Calculated properties

The reaction RuCpEt(CO)2 → Ru(C5H5)Et(CO)* + CO* (RuCpEt(CO)2 = dicarbonyl(cyclopentadienyl)(ethyl)ruthenium) at a full inhibitor layer of acetylacetone (enol) (bound by Hacac → C5H7O2* + ½ H2; 2.5 per nm²) on bare Ru(0001) (1.57 nm² cell, gas at 10 Pa) was studied in transition-state theory on rev-vdW-DF2//r²SCAN+rVV10 (remark: not checked against measurements; from a constrained structure, not a true saddle; the inhibitors move aside, over an unknown barrier; the product can fall back, so it assumes a further step that takes 1 s; with estimated vibrations), where its log10 of the net rate per site in s⁻¹, ignoring competing reactions (150 °C) equals -15.5, its log10 of the net rate per site in s⁻¹, ignoring competing reactions (250 °C) equals -15.3 and its log10 of the net rate per site in s⁻¹, ignoring competing reactions (350 °C) equals -15.2.